Simulation summary

We ran r²SCAN on monoclinic (P21/c) ZrO2 with Y on 6.25% of the cation sites and compensating vacancies on 1.56% of the O sites (clamped to the polar phase's (001) plane at +2% biaxial strain, in its own lowest orientation, one quasi-random Zr30Y2O63 cell) (remark: not checked against measurements) and found that its pseudocubic lattice parameter, shortest axis is 5.189 Å, its intermediate pseudocubic lattice parameter is 5.194 Å and its longest cell edge in the pseudocubic setting is 5.401 Å.

When the 180° domain wall on the (11-20) plane in wurtzite Al0.625Sc0.375N (armchair inversion domain wall, one random 240-site supercell) is calculated with r2SCAN on r2SCAN+rVV10 geometries (remark: not checked against measurements), the domain-wall energy is 191 mJ/m² and the mean domain-wall motion barrier (rigid planar wall, one step) is 150 mJ/m².